When the Sn_Ir defect in B2 IrAl (site fraction 1/16) is calculated with DFT-PBEsol, the energy of substitution is 4.27 eV.
When a WIr2Ga(110) slab in P4/mmm, no. 123 (t_film = 8.0 Å) is calculated with DFT (LDA), the DOS near E_F (about ±0.2 eV) is 0.702 states/eV per atom.
We ran hybrid DFT (HSE06) on an ordered InP0.25Sb0.75(11-20) slab in R3m, no. 160 (t_film = 11.2 Å) and found that its electron affinity (EA) is 3.90 eV.
When a neutral In-on-P antisite (site 5 of 6) in In2Ga2P3As in P3m1 (48-atom cell) is calculated with DFT (r2SCAN) (remark: doubtful), the total spin moment m_s of the cell is 0.218 μB and the maximum local spin moment is 0.029 μB.
We ran r²SCAN+SOC on a LaScZn2(110) slab in P4/mmm, no. 123 (t_film = 4.9 Å) and found that its surface energy is 1.08 J m-2.
When NaCd2InS4 in I-42m is calculated with hybrid DFT (HSE06), the computed band gap is 2.60 eV.
We ran r²SCAN+D3(BJ) on a 2D sheet of SnGeBi4Se8 in Cm, no. 8 (2-layer) and found that its ⟨d_NN⟩ is 2.817 angstrom, its thickness excluding van der Waals radii is 24.32 angstrom and its avg. interlayer spacing is 13.55 angstrom.
When the C_i× defect in Cr2Pd9Sb in P4/mmm, no. 123 (24-site supercell) is calculated with hybrid DFT (HSE06), the DOS near E_F (about ±0.4 eV) is 0.357 states/eV per atom, the near-E_F spin polarization is 28.94 %, the total spin moment m_s of the cell is 15.2 μB and the maximum local spin moment is 3.662 μB.
We ran hybrid DFT (HSE06) on LaRuIrP2 in P4/nmm, no. 129 and found that its computed band gap is 0.00 eV.
When W substituting for Rh (12-fold site) in Rh2Al5 in P63/mmc (1 in 8) is calculated with PET-OMat-S (machine-learned potential), the energy of substitution is 2.65 eV.
When Ba2Pd4SnSb3 in P-4m2, no. 115 is calculated with HISS, the DOS near E_F (about ±0.4 eV) is 0.413 states/eV per atom.
We ran mBEEF on the v_S× defect (site 4 of 8) in TaW2MoS8 in Cm, no. 8 (24-site supercell) and found that its DOS near E_F (about ±0.4 eV) is 0.186 states/eV per atom.